Computed values

reaction Ru(cymene)* → Ru* + cymene* on Ru(10-15), cymene: p-cymene
functional: harmonic transition-state theory on optB88-vdW//rev-vdW-DF2
remark: the same calculation in rev-vdW-DF2 missed its lab check on barriers; DFT didn't follow the whole path; an earlier saddle may be higher
log10 of the forward rate coefficient in s⁻¹ at 200 °C: 1.3
log10 of the forward rate coefficient in s⁻¹ at 300 °C: 3.5
log10 of the forward rate coefficient in s⁻¹ at 400 °C: 5.0
log10(k_rev/s⁻¹) at 300 °C, per site at unit coverages: 5.0